an unsupported 4-cation-layer (111) slab cleaved from ferroelectric o-ZrO2 (Pca21) (polar axis ∥ c, adsorbate-free) was studied in r²SCAN+rVV10 (remark: not checked against measurements), where its interlayer spacing between cation layers 1 and 2 (numbered from the positively polarized surface) equals 2.950 Å, its interlayer spacing between cation layers 2 and 3 (numbered from the positively polarized surface) equals 2.987 Å and its interlayer spacing between cation layers 3 and 4 (numbered from the positively polarized surface) equals 2.968 Å.
Within HSE, C-substituted Pca2₁ HfO2, 3.12% of cation sites (stress-free, one Hf31CO64 SQS, monodomain, 1 = long axis, 3 = polarization direction with fluorite as the nonpolar reference) (remark: not checked against measurements) is found to have an e33 of -0.99 C m⁻², an e31 of -1.72 C m⁻², an e32 of -1.28 C m⁻², an e15 of -0.30 C m⁻² and an e24 of 0.43 C m⁻².